compound & system & theory & remark & E$_{des}$ of the etch product [eV] \\
\hline
HfF$_4$ (100) surface & reaction Hf(acnac)2* + 2 F* → Hf vacancy + HfF2(acnac)2(g) (acnac = 4-iminopent-2-en-2-olate) at a top Hf atom (originally bonded to 6 F), simulation cell with a 1.52 nm² cross-section parallel to the surface & r2SCAN+rVV10 & not checked against measurements; a state may be metastable & 4.10 \\